Calculated properties

Within LC-ωPBE-D3(BJ)/SMD//B3LYP-D4 with no outer waters and a literature proton hydration energy, the aqueous half-reaction [Fe(NO3)(H2O)5]²⁺ + e⁻ ⇌ [Fe(NO3)(H2O)5]⁺ (ligand, in any protonation state: nitrate) (remark: the same calculation in ωB97M-V/SMD missed its lab check; the method's mean absolute error on like measurements is 0.44 V) is found to have a standard electrode potential relative to the standard hydrogen electrode (SHE) of 1.80 V. Within PBE0-D3(BJ)/SMD//B3LYP-D4 with 12 explicit outer waters, the aqueous half-reaction [Cu(H2PO4)(H2O)4]⁺ + e⁻ ⇌ [Cu(H2PO4)(H2O)2] + 2 H2O (ligand, in any protonation state: phosphate) (remark: the method's mean absolute error on like measurements is 0.19 V) is found to have a standard electrode potential relative to the standard hydrogen electrode (SHE) of 0.38 V. the aqueous half-reaction [Ir(OH)3(H2O)3]⁺ + H⁺ + e⁻ ⇌ [Ir(OH)2(H2O)4]⁺ was studied in ωB97M-V/SMD//B3LYP-D4 with no outer waters (remark: this method missed its lab check; the method's mean absolute error on like measurements is 0.49 V), where its standard electrode potential relative to the standard hydrogen electrode (SHE) equals 1.09 V. Within ωB97M-V/SMD//B3LYP-D4 with no outer waters and a literature proton hydration energy, the aqueous half-reaction [IrCl(H2O)5]³⁺ + e⁻ ⇌ [IrCl(H2O)5]²⁺ (remark: this method missed its lab check; the method's mean absolute error on like measurements is 0.49 V; a structure keeps a stray imaginary mode) is found to have a standard electrode potential relative to the standard hydrogen electrode (SHE) of 3.04 V. Within r2SCAN-D4/SMD//B3LYP-D4 with no outer waters and a literature proton hydration energy, the aqueous half-reaction [Cu(OH)4]⁻ + e⁻ ⇌ [Cu(OH)4]²⁻ (remark: the same calculation in ωB97M-V/SMD missed its lab check; the method's mean absolute error on like measurements is 0.26 V) is found to have a standard electrode potential relative to the standard hydrogen electrode (SHE) of -0.17 V. Within ωB97M-V/C-PCM//B3LYP-D4 with no outer waters and a literature proton hydration energy, the aqueous half-reaction [Ru(NH3)2(H2O)4]³⁺ + e⁻ ⇌ [Ru(NH3)2(H2O)4]²⁺ (remark: the same calculation in ωB97M-V/SMD missed its lab check) is found to have a standard electrode potential relative to the standard hydrogen electrode (SHE) of 1.29 V. the aqueous half-reaction [MoCl(OH)4(H2O)]⁻ + H⁺ + e⁻ ⇌ [MoCl(OH)3(H2O)2]⁻ was studied in ωB97M-V/SMD//B3LYP-D4 with no outer waters (remark: this method missed its lab check; the method's mean absolute error on like measurements is 0.49 V; a structure keeps a stray imaginary mode), where its standard electrode potential relative to the standard hydrogen electrode (SHE) equals -0.43 V. Within LC-ωPBE-D3(BJ)/SMD//B3LYP-D4 with no outer waters and a literature proton hydration energy, the aqueous half-reaction [MoO(OH)3(H2O)] + H2O + e⁻ ⇌ [Mo(OH)5(H2O)]⁻ (remark: the same calculation in ωB97M-V/SMD missed its lab check; the method's mean absolute error on like measurements is 0.44 V) is found to have a standard electrode potential relative to the standard hydrogen electrode (SHE) of -1.02 V. the aqueous half-reaction [Ru(C5H7O2)(H2O)4]²⁺ + e⁻ ⇌ [Ru(C5H7O2)(H2O)4]⁺ (ligand, in any protonation state: acetylacetonate) was studied in ωB97M-V/C-PCM//B3LYP-D4 with no outer waters and a literature proton hydration energy (remark: the same calculation in ωB97M-V/SMD missed its lab check; a structure keeps a stray imaginary mode), where its standard electrode potential relative to the standard hydrogen electrode (SHE) equals 0.81 V. the aqueous half-reaction [Ir(NH3)3(H2O)3]⁴⁺ + e⁻ ⇌ [Ir(NH3)3(H2O)3]³⁺ was studied in r2SCAN-D4/SMD//B3LYP-D4 with 12 explicit outer waters (remark: the method's mean absolute error on like measurements is 0.30 V; a ligand is largely a radical, so the oxidation state is only formal), where its standard electrode potential relative to the standard hydrogen electrode (SHE) equals 3.01 V. the half-reaction [Co(C2H6O7P2)(H2O)4]⁺(aq) + e⁻ → [Co(C2H6O7P2)(H2O)4](aq) (ligand, in any protonation state: 1-hydroxyethane-1,1-diphosphonate) was studied in ωB97M-V/SMD//B3LYP-D4 with no outer waters and a literature proton hydration energy (remark: this method missed its lab check; the method's mean absolute error on like measurements is 0.49 V), where its standard electrode potential relative to the standard hydrogen electrode (SHE) equals 2.12 V. the aqueous half-reaction [MoO3F2(H2O)]²⁻ + e⁻ ⇌ [MoO2F2(OH)2]³⁻ was studied in r2SCAN-D4/SMD//B3LYP-D4 with no outer waters and a literature proton hydration energy (remark: the same calculation in ωB97M-V/SMD missed its lab check; the method's mean absolute error on like measurements is 0.26 V), where its standard electrode potential relative to the standard hydrogen electrode (SHE) equals -1.88 V.